{"compound": "WMoSeTe3", "system": "S-for-Te substitution (site 1 of 3) in a sheet, substitution level 1/18", "method": "HSE06 hybrid DFT", "remark": "doubtful", "ionisation energy [eV]": 5.39}
{"compound": "HfZrTiNi4AsP3", "space_group": "#6", "method": "HSE06 hybrid DFT", "remark": "doubtful: it includes the strain energy of another functional's geometry", "enthalpy of formation [eV per atom]": -1.04}
{"compound": "(100)-oriented Mg2ZnO3 surface", "space_group": "#36", "system": "4.9-Å-thick slab", "method": "HSE06 hybrid DFT", "specific surface energy [J m-2]": 1.47}
{"compound": "TaAg3Pt5", "space_group": "#44", "method": "EAM (force field)", "θD from the mean sound velocity [K]": 209.7}
{"compound": "Ti3WAl2C2", "space_group": "#156", "system": "Ag-for-Ti substitution (site 2 of 3), substitution level 1/12", "method": "MACE-MPA-0 (machine-learned potential)", "substitutional energy [eV]": 3.56}
{"compound": "(010)-oriented CsRbPdSe2 surface", "space_group": "#44", "system": "19.0-Å-thick slab", "method": "DFT-LDA", "remark": "doubtful: it includes the strain energy of another functional's geometry", "specific surface energy [J m-2]": 0.43}
{"compound": "(001)-oriented LaAl3O6 surface", "space_group": "#15", "system": "8.2-Å-thick slab", "method": "PBEsol+D3(BJ)", "ionisation energy [eV]": 5.93}
{"compound": "ZrNb2Mo2", "space_group": "#63", "method": "DFT (PBEsol)", "remark": "without LO-TO splitting", "highest-frequency Γ mode without LO–TO splitting [cm⁻¹]": 240}